1. BaGeSb (P-6m2): PET-MAD-S 1.6 (machine-learned potential) V/N 32.8 Å^3/atom
2. Hf₂SiGeO₈ (C222): PBEsol average electron effective mass 0.58 m₀
3. sodium barium antimonide (Na₄BaSb₂) (R-3m): r²SCAN directional harmonic mean hole mass ⟨1/mh*⟩⁻¹ 0.566 m₀
4. ordered Cd₀.₅Hg₀.₅S (P-4m2), P = 4 GPa: r²SCAN calculated band gap 0.68 eV
5. calcium zinc oxide (Ca₄ZnO₅) (I4), applied [001]–[110] shear of +3.6%: MACE-MPA-0+D3(BJ) (machine-learned potential) strain energy per atom 3.662 meV per atom, shear stress σs 2.523 GPa
6. AlPS4 (I-4), -1% biaxial strain in the (001) plane: r²SCAN strain energy per atom 0.399 meV per atom, average in-plane normal stress (+ tensile, − compressive) -0.251 GPa
7. Ca₂Pd₃Ga intermetallic (R-3m): PBEsol ΔEf -0.79 eV per atom
8. cesium beryllium chloride (CsBeCl₃) (Cmc2₁): EV93 one-third of the trace of the high-frequency dielectric tensor 2.457, direction-averaged n(0) 1.567
9. InSbS3 (C2/m), +0.5% biaxial strain in the (100) plane: HSE06+D3(BJ) calculated minimum vertical band gap 1.862 eV, strain energy per atom 0.436 meV per atom, average in-plane normal stress (+ tensile, − compressive) 0.597 GPa
10. calcium indium oxide (CaIn₂O₄) (Fd-3m): PBEsol static dielectric constant ε0 9.9
11. Mg₃Ir₂PdIn₃ intermetallic (P-62m): SevenNet-l3i5 (machine-learned potential) (remark: without LO-TO splitting) highest Γ-point phonon frequency 298 1/cm
12. Ga₄NP₂Sb (Pmm2): r²SCAN calculated band gap 0.00 eV